r²SCAN with HSE06 band edges run on MgMoN2 (P63/mmc), O on N's site, in the growth that favours it most (remark: further charges may be stable) finished: formation energy E_f of the defect with charge +1 for a Fermi level at the top of the valence band = 0.77 eV
r²SCAN with HSE06 band edges run on walstromite (BaCa₂Si₃O₉), Co incorporated on the Ca sublattice (Co_Ca), most favourable growth environment for this defect, position 2i, (x, y, z) = (0.27, 0.22, 0.49) finished: formation energy E_f of the defect with charge +2 for a Fermi level at the top of the valence band = -1.09 eV, formation energy E_f of the defect with charge +1 for a Fermi level at the top of the valence band = -0.91 eV, formation energy E_f of the defect with charge 0 for a Fermi level at the top of the valence band = 0.87 eV
r²SCAN with HSE06 band edges run on Ca₂MgWO₆ (calcium magnesium tungstate) (P2₁/c), Li incorporated on the Mg sublattice (Li_Mg), at the chemical potential limit most favorable to the defect finished: formation energy E_f of the defect with charge +2 for a Fermi level at the top of the valence band = -0.29 eV
r²SCAN with HSE06 band edges run on tetragonal double perovskite Sr₂GaSbO₆, antisite Ga on the Sb sublattice (Ga_Sb), at the chemical potential limit most favorable to the defect finished: formation energy E_f of the defect with charge +1 for a Fermi level at the top of the valence band = 1.90 eV
r²SCAN with HSE06 band edges run on Lu₂Ge₂O₇ (lutetium pyrogermanate) (P1̄), N incorporated on the O sublattice (N_O), most favourable growth environment for this defect, position 2i, (x, y, z) = (0.04, 0.9, 0.64) finished: formation energy E_f of the defect with charge +2 for a Fermi level at the top of the valence band = -0.45 eV
r²SCAN with HSE06 band edges run on La₂O₂Te (lanthanum oxytelluride) (I4/mmm), N incorporated on the O sublattice (N_O), at the chemical potential limit most favorable to the defect finished: formation energy E_f of the defect with charge 0 for a Fermi level at the top of the valence band = 1.35 eV, formation energy E_f of the defect with charge -1 for a Fermi level at the top of the valence band = 1.37 eV
r²SCAN with HSE06 band edges run on Ca6HfO8 (Fm-3m), interstitial O, in the growth that favours it most finished: formation energy E_f of the defect with charge 0 for a Fermi level at the top of the valence band = 2.06 eV
r²SCAN with HSE06 band edges run on B8 barium oxide, F incorporated on the O sublattice (F_O), at the chemical potential limit most favorable to the defect (remark: further charges may be stable) finished: formation energy E_f of the defect with charge 0 for a Fermi level at the top of the valence band = 0.71 eV